DFT results

Y₃Mg₃Ir₂Zn in P6̄2m, no. 189
functional: r2SCAN meta-GGA
CIELAB lightness: 81
CIELAB a*: 0.00
yellowness (b*): 1
CIELAB chroma C*: 1

BaSbF₅ in Pbcm, no. 57
functional: r2SCAN with spin–orbit coupling
r2SCAN band gap with spin-orbit coupling: 5.25 eV

Ag₂HgSiSe₃S in Cm, no. 8
functional: HSE06 hybrid DFT
calculated minimum direct energy gap: 1.28 eV
calculated SOC-corrected band gap: 1.20 eV
calculated spin-orbit-corrected direct band-gap energy: 1.25 eV

CaAl₃Si in I4mm, no. 107
functional: r2SCAN meta-GGA
Al 3p orbital occupancy per atom: 2.3
centre of gravity of the occupied Al 3p states with respect to the Fermi energy: -4.00 eV
Si 3p orbital occupancy per atom: 3.3
centre of gravity of the occupied Si 3p states with respect to the Fermi energy: -3.88 eV